DFT results

Crystal	System	Functional	Remark	Binding energy of H relative to interstitial H at 5.8 Å into the amorphous ZrO2, positive for bound, E_F at the a-ZrO2 VBM [eV]	Binding energy (positive if bound) relative to interstitial H 5.8 Å into the amorphous ZrO2, Fermi level at mid-gap of amorphous ZrO2 [eV]
O vacancy with added H near the amorphous ZrO2/amorphous Al2O3 interface	0.1 Å into the amorphous Al2O3 from interface 1	r2SCAN	one site in one model; the defect moves or rebonds away from this site; a lower structure may be missing; the passivant doesn't stay bonded at the defect; includes a wider rearrangement of the stack; not checked against measurements	-0.61	-0.61